Computed values

According to r2SCAN meta-GGA, decohesion at a (111) layer of cadmium atoms substituting for rhodium in Rh [No. 225] (cadmium sheet concentration 4.0/nm², equivalent to 1 in every 4 primitive planar cells, neutral supercell, split at an interlayer distance of 2.19 Å) (remark: r2SCAN probably overstates the clean faces' magnetism) has a max. atomic magnetic moment (rigid opening displacement δ = 2.2 Å) of 0.47 Bohr magnetons and a maximum local magnetic moment at large rigid separation of 0.47 Bohr magnetons.
According to RPBE on rescaled r2SCAN geometries, a free-standing 0.49 nm thick (111) film of ScAl [Pm-3m] (5 atomic layers, both faces Al-terminated) (remark: partly reconstructed from the ideal cut; functionals differ widely on its moments) has a largest atomic moment, m_max of 0.00 Bohr magnetons.